* CH3O on N(CH3)2/Mo(321) at a precoverage of 3.6 N(CH3)2/nm², 1.11 nm² cell: r²SCAN+rVV10//rev-vdW-DF2 (remark: the same calculation in rev-vdW-DF2 missed its lab check on clean surfaces) reaction energy to form it from the gases CH4, H2O and H2 -0.31 eV, weakening of adsorption relative to the clean surface (positive if weaker) 0.58 eV
* amorphous indium gallium zinc oxide (In:Ga:Zn = 4:1:1 in atomic ratio) with interstitial fluorine, at a site where it rests at charge -1 as a fluoride ion, with F bonded to In at 2.08 Å, In at 2.16 Å, In at 2.27 Å, Fermi level at the conduction band minimum, against ½F2: HSE (remark: a learned potential made the glass; not checked against measurements; one site in one model) energy required to form the defect in charge state -1 -2.84 eV
* Al(CH2CHCH2)(CH3) on the Al-terminated (100) surface of NiAl: optB88-vdW//rev-vdW-DF2 (remark: the same calculation in rev-vdW-DF2 missed its lab check; some starts fell apart, so it may be short-lived) ΔEf (vs. Al(s), CH4(g), H2(g)) 1.60 eV
* CH3CHOH on Cl/Ru(0001) at an Cl precoverage of 5.9 atoms/nm², 1.02 nm² cell: RPBE//rev-vdW-DF2 (remark: the same calculation in rev-vdW-DF2 missed its lab check on clean surfaces) reaction energy to form it from the gases CH4, H2O and H2 2.78 eV, weakening of adsorption relative to the clean surface (positive if weaker) 0.31 eV
* Al on Zn's site near the interface of amorphous Al2O3 on amorphous InGaZn4O7, 3.8 Å into the amorphous InGaZn4O7 from interface 2, at a site bonded to 5 O, Fermi level at the VBM of amorphous InGaZn4O7, against fcc Al and hcp Zn: r²SCAN (remark: one site in one model; not checked against measurements) formation energy of the +1 charge state -5.40 eV
* CH2N adsorbed on Al-terminated Ni2Al3(10-11): RPBE//rev-vdW-DF2 (remark: the same calculation in rev-vdW-DF2 missed its lab check) reaction energy to form it from the gases CH4, NH3 and H2 0.87 eV
* interstitial O in amorphous In-Zn-O with an In/Zn atomic ratio of 5/1, at a site where it rests at charge 0 as a peroxide ion, with O bonded to In at 2.26 Å, In at 2.33 Å, and O bonded to Zn at 2.06 Å, In at 2.29 Å, In at 2.36 Å, Fermi level at the conduction band minimum, against ½O2: HSE (remark: a learned potential made the glass; not checked against measurements, and a related check on crystals missed; one site in one model; includes a lasting rearrangement of the glass) energy required to form the defect in charge state -2 -0.62 eV
* extra Cl atom at an interstitial site near the SiO2/Si3N4 interface, 2.5 Å into the amorphous SiO2 from interface 2, bonded to 1 N at charge +1, bonded to 1 Si at charge -1, Fermi level at the VBM of amorphous Si3N4, against Cl2 molecules: HSE (remark: one site in one model; its depth differs with its charge; not checked against measurements) formation energy of the +1 charge state 1.84 eV
* SiF3(ads) on Si-terminated t-WSi2(112) (F precoverage = 9.6 nm⁻²), 1.24 nm² cell: RPBE//rev-vdW-DF2 (remark: the same calculation in rev-vdW-DF2 missed its lab check on clean surfaces; the surface itself rearranges; the layer rearranges into a higher form than its reference, and a lower one may exist; an adsorbed state may be short-lived; may include a further rebuilding of the surface) reaction energy to form it from the gases HF, SiH4 and H2 -2.63 eV, weakening of adsorption relative to the clean surface (positive if weaker) 1.35 eV
* Ir(CH2CHCH2)(CH2CCH2) adsorbed on Si-terminated IrSi(011) (axes b < a < c) precovered with 15.3 Si per nm², 1.57 nm² cell: rev-vdW-DF2 (remark: this method missed its lab check on clean surfaces; the surface itself rearranges; the layer is metastable) ΔEf (vs. Ir(s), CH4(g), H2(g)) 4.26 eV
* O_i near the a-HfO2/a-InGaZnO4 interface, 0.0 Å into the amorphous HfO2 from interface 1, bonded to 2 O at charge +2, bonded to 1 Ga + 1 Hf + 1 Zn at charge -2, Fermi level at the VBM of amorphous InGaZnO4, against O2 molecules: HSE (remark: one site in one model; includes a wider rearrangement of the stack; the defect moves or rebonds away from this site; not converged with the cell's size; its depth differs with its charge; not checked against measurements) formation energy of the -2 charge state 3.64 eV
* Ta(CH3)2(NH)* on the N-terminated ε-TaN(10-11) surface: r²SCAN+rVV10//rev-vdW-DF2 (remark: the same calculation in rev-vdW-DF2 missed its lab check) formation energy (reference phases: Ta(s), CH4(g), NH3(g), H2(g)) -1.92 eV
* Ga-vacancy defect near the interface of a pseudomorphically strained In0.5Ga0.5As epilayer on InP(001), 8.1 Å into the In0.5Ga0.5As from interface 1, at a site bonded to 4 As, Fermi level at the VBM of In0.5Ga0.5As, against α-Ga: r²SCAN (remark: one site in one model; the defect moves or rebonds away from this site; not converged with the cell's size; not checked against measurements) formation energy of the +1 charge state 2.78 eV
* interstitial O in amorphous In-Ga-Zn oxide (In:Ga:Zn = 4:2:3), at a site where it rests at charge 0 as a peroxide ion, with O bonded to In at 2.14 Å, In at 2.25 Å, In at 2.34 Å, and O bonded to In at 2.15 Å, Fermi level at the conduction band minimum, against ½O2: r²SCAN (remark: a learned potential made the glass; not checked against measurements, and a related check on crystals missed; a single hole may be bound too weakly; one site in one model) energy required to form the defect in charge state -1 0.52 eV
* V_In near the HfO2/In-terminated InAs(001) interface, 3.5 Å into the InAs from interface 2, the lower cation-terminated (001) face of InAs against HfO2, at a site bonded to 4 As, Fermi level at the VBM of InAs, against tetragonal In: HISS (remark: one site in one model; a nearby site is lower; a lower state of another sort isn't counted; a hybrid's energy for a metal is a doubtful reference; not checked against measurements) formation energy of the -3 charge state 5.53 eV
* substitutional carbon defect (C_Si) near the SiO2-on-SiC interface (4H polytype, (11-20) plane), 2.0 Å into the amorphous SiO2 from interface 2, at a site bonded to 1 C + 3 O, Fermi level at the VBM of 4H-SiC, against graphite and Si: HISS (remark: one site in one model; includes a wider rearrangement of the stack; its depth differs with its charge; not checked against measurements) formation energy of the +2 charge state 5.46 eV
* amorphous indium gallium zinc oxide (In:Ga:Zn = 2:1:2 in atomic ratio) with interstitial oxygen, at a site where it rests at charge 0 as a peroxide ion, with O bonded to Zn at 1.95 Å, In at 2.14 Å, and O bonded to In at 2.17 Å, In at 2.34 Å, Fermi level at the conduction band minimum, against ½O2: HSE06 (relaxed in HSE06) (remark: a learned potential made the glass; not checked against measurements, and a related check on crystals missed; one site in one model) energy required to form the defect in charge state -1 0.62 eV, energy required to form the defect in charge state -2 -0.43 eV
* O_i near the a-La2O3/a-SiO2 interface, 4.8 Å into the amorphous SiO2 from interface 2, bonded to 1 O + 1 Si at charge 0, bonded to 2 Si at charge -2, Fermi level at the VBM of amorphous La2O3, against O2 molecules: HISS (remark: one site in one model; not checked against measurements) formation energy of the 0 charge state 1.47 eV, formation energy of the -1 charge state 3.57 eV
* N on Si's site near the interface of SiO2 on Si(001), 1.5 Å into the Si from interface 2, at a site bonded to 2 O + 2 Si, Fermi level at the VBM of Si, against N2 molecules and Si: HISS (remark: one site in one model; includes a wider rearrangement of the stack; its rebonding leaves an atom further out short of a bond; not checked against measurements) formation energy of the +1 charge state 2.47 eV, formation energy of the 0 charge state 2.51 eV
* Na_i near the a-Al2O3/a-InGaZnO4 interface, 1.6 Å into the amorphous InGaZnO4 from interface 1, bonded to 4 O at charge +1, Fermi level at the VBM of amorphous InGaZnO4, against bcc Na: HISS (remark: one site in one model; a hybrid's energy for a metal is a doubtful reference; not checked against measurements) formation energy of the +1 charge state -4.70 eV
* Al(C2H5)2 adsorbate on the Al/Ru-terminated RuAl(110) facet: optB88-vdW//rev-vdW-DF2 (remark: the same calculation in rev-vdW-DF2 missed its lab check) ΔEf (vs. Al(s), CH4(g), H2(g)) 0.81 eV
* Hf(HBr)N adsorbate on the Hf/N-terminated HfN(100) facet: rev-vdW-DF2 (remark: this method missed its lab check) formation energy (reference phases: Hf(s), HBr(g), NH3(g), H2(g)) -0.05 eV
* chlorine incorporated in place of oxygen in an amorphous oxide of In, Ga and Zn in the atomic ratio 5:1:6, at an O site originally bonded to Zn at 1.94 Å, Zn at 1.97 Å, Zn at 2.03 Å, In at 2.10 Å, Fermi level at the conduction band minimum, against ½Cl2 and ½O2: DD-PBE0 (remark: a learned potential made the glass; not checked against measurements; one site in one model; includes a lasting rearrangement of the glass) energy required to form the defect in charge state +1 1.50 eV
* CH2CH2I adsorbed on the (111) face of rhodium with an existing adlayer of 1.9 acac/nm², 1.57 nm² cell, acac: acetylacetonate: optB88-vdW//rev-vdW-DF2 (remark: the same calculation in rev-vdW-DF2 missed its lab check on clean surfaces; an adsorbed state may be short-lived) reaction energy to form it from the gases CH4, HI and H2 0.77 eV